Simulation summary

compound  space group  theory  remark  formation energy [eV atom⁻¹]  observed
Al2AsSb  P-4m2  DFT (PBEsol)  -  -0.25  -
B1 Ga2 P3  P3m1  PET-MAD-S 1.6 (machine-learned potential)  -  -0.29  -
indium palladium antimonide (InPd2Sb)  P-6m2  DFT (PBEsol)  -  -0.46  -
lanthanum niobium selenide (LaNbSe4)  C2/c  vdW-DF  doubtful: it includes the strain energy of another functional's geometry  -1.22  -
sodium phosphide (NaP3)  R-3m  r2SCAN meta-GGA  doubtful: it relaxed to a cell whose proportions differ from the given one's by over 8%  0.18  -
sodium lithium antimonide (NaLi2Sb)  Fm-3m  r2SCAN meta-GGA  -  -0.71  -
Cu3Au-type Ni3Sn  -  DFT-LDA  -  -0.22  Ni3Sn (P63/mmc): formation enthalpy = -97.3 kJ/mol (298 K)
tantalum vanadium nitride (TaVN2)  Imm2  r2SCAN meta-GGA  -  -1.33  -